Computed values

## MoMnSb2 (space group P63/m)
r2SCAN+rVV10 results
largest atomic moment: 4.11 μB
magnetisation: 0.00 T
size of the spin polarisation at Fermi level: 0.00 %
lead of parallel spins over the best other order: -24 meV per magnetic atom

## O₄TaTc (space group No. 109)
DFT-r2SCAN results
largest atomic moment: 1.05 μB
magnetisation: 0.00 T
lead of parallel spins over the best other order: -178 meV per magnetic atom

## Bi₂HfMnS₆ (space group No. 12)
r2SCAN+rVV10 results
largest atomic moment: 4.24 μB
magnetisation: 0.00 T
lead of parallel spins over the best other order: -16 meV per magnetic atom

## MnNiSc₆ (space group No. 44)
DFT-r2SCAN results
largest atomic moment: 3.90 μB
magnetisation: 0.00 T
size of the spin polarisation at Fermi level: 0.00 %
lead of parallel spins over the best other order: -12 meV per magnetic atom